Calculated properties

With OFR2, we obtain for LaNiSi (I4₁md, #109) a DOS within ~0.2 eV of E_F of 0.769 states/eV per atom. With WC, we obtain for ZnHfN2 (I-42d) (+2.4% biaxial strain in the (001) plane) a calculated VBM–CBM gap of 2.1 eV. Calculations on Zn4SnTe5 (R-3m) with PBEsol yield a cell volume per atom of 24 Å^3/atom. With PBEsol, we obtain for HZO (Pmn2₁, #31) a highest zone-center phonon frequency of the computed cell of 683.9 cm^-1 and an E_mix (ref. HfO₂ and ZrO₂, both Pnma) of 0.232 meV per atom. Calculations on Lu₂PtAl₃ (R3̄m, #166) with PBEsol yield a lowest zone-center optical phonon frequency (negative if imaginary) of 82.14 cm^-1, a phonon-limited in-plane resistivity ρ_ab at room temperature of 26.62 μΩ-cm, a phonon-limited resistivity along the c axis at room temperature of 19.50 μΩ-cm, an electron-phonon coupling strength λ of 0.416 and an electron MFP at room temperature of 5.700 nm. Calculations on VW (Cmmm, #65) with optB86b-vdW yield a DOS within ~0.4 eV of E_F of 0.941 states/eV per atom. With PBEsol, we obtain for In₂LuAlS₆ (R3, #146) a static dielectric constant of 19. With PBEsol, we obtain for Cu₂Si (R3̄m, #166) a bulk modulus B of 142 GPa.